First-principles data

1. Al3BaSi (I4mm, No. 107): DFT (r2SCAN) volume 22.5 Å³/atom